DFT results

Si dangling bond (backed by two N and one O) with P in place of the Si near the interface of Si4O5N2 on Si(001), 1.9 Å from interface 1 on the amorphous Si₄O₅N₂ side
functional: HISS
remark: one site in one model; not checked against measurements
passivation reaction energy (negative if exothermic) exchanging atoms with black P and Si (Fermi level at mid-gap of Si): 1.27 eV